Formula  Symmetry  Case  Method  Remark  Result
tetragonal MnNiSi4  #123  -  MACE-MPA-0 (machine-learned potential)  -  volume 13 Å^3/atom
orthorhombic VFeIrNi  #47  +1% biaxial strain in (001), no Poisson relaxation  r²SCAN  doubtful  magnetic moment per atom 0.4 μB per atom
trigonal ScGe2SbTe5  #156  -  LDA  doubtful: it includes the strain energy of another functional's geometry  enthalpy of formation -0.4 eV per atom
PbCdSe2  Pmmn  on the lattice of PbZnSe2  r2SCAN+rVV10  -  calculated minimum vertical band gap 0.894 eV